At the r²SCAN level, Si at the (10-13)[1-210] symmetric tilt grain boundary in hcp Ru (one solute atom per 0.67 nm²) (remark: not checked against measurements; the host has moments that may be an artifact) shows a free-surface segregation energy from a substitutional site in bulk Ru (negative if bound) (solute at its most stable site on either fracture surface) of -1.59 eV.